LaPtGe3 [I4mm], +3% uniaxial strain along [001] by WC → density of electronic states g(E) within roughly 0.2 eV on either side of the Fermi level 0.269 states/eV per atom